Q: What does GGA-PBEsol give for a film, in (110) orientation, of MoNbTaW (thickness ≈ 9 Å)?
A: The mean density of states in a window of roughly ±0.2 eV centred on E_F is 0.886 states/eV per atom.

Q: What does HSE06 give for the Ag₃Ga₃Mg (101̄1) surface in R3̄ (12.2 Å thick film)?
A: The mean density of states in a window of roughly ±0.2 eV centred on E_F is 0.284 states/eV per atom.